AlAuNi₂ (space group P4/mmm) / r²SCAN / field gradient Vzz (Ni) -3.33 ×10²¹ V/m² / field gradient's asymmetry (Ni) 0.06 / quadrupole coupling size (Ni) 13.0 MHz / highest NQR line (Ni) 6.52 MHz / field gradient Vzz (Al) -0.23 ×10²¹ V/m² / field gradient's asymmetry (Al) 0.00
Co₂FeGa (space group P4/mmm) / r²SCAN / interband ε2 (3 eV) 17 / interband ε2 (5 eV) 7.5
Ni₆SbSe₂ (space group I4mm) / r²SCAN / volume 13.9 Å³ per atom
Pd₁₄RhSb (space group Amm2) / r²SCAN / volume 15.2 Å³ per atom
Br₆LiRb₂Sc (space group Fm-3m) / r2SCAN+rVV10 / energy above hull 0.0 meV/atom / cohesive energy 3.60 eV/atom / density 3.90 g/cm³
YTiP2 (space group R-3m) / r²SCAN / field gradient Vzz (Y) 0.91 ×10²¹ V/m² / field gradient's asymmetry (Y) 0.00 / field gradient Vzz (Ti) -1.20 ×10²¹ V/m² / field gradient's asymmetry (Ti) 0.00 / quadrupole coupling size (Ti) 7.18 MHz / highest NQR line (Ti) 1.54 MHz
Ga₄LaNb₂ (space group I4/mmm) / r²SCAN / permittivity at 633 nm (ε1) 11 / permittivity at 633 nm (ε2) 20
Br₂CGd₂ (space group P-3m1) / HSE / computed least direct gap 1.05 eV
CoNi14Pd (space group Amm2) / r²SCAN / magnetic moment 0.79 μB per atom
Ge₇Rh₂Y₃ (space group Cmmm) / r²SCAN / electrons per atom (filled shells, Ge 4p) 2.7 / band centre from the Fermi level (filled shells, Ge 4p) -3.41 eV
Ba₂CsNpO₅ (space group Immm) / r2SCAN+U / sizes of spin moments (with spin-orbit coupling, Np) 1.73 μB
Au₈Zn (space group Immm) / r²SCAN / colour CIELAB (L*) 87 / colour CIELAB (a*) 7 / colour CIELAB (b*) 31 / colour CIELAB (C*) 32